DFT-PBEsol run on Ti2CoNi3Si6 [Amm2], +3% uniaxial strain along [001] finished: volume = 13.7 Å³/atom
PBE+D3(BJ) run on PtTaSe4 [P2/m] finished: volume = 21.7 Å³/atom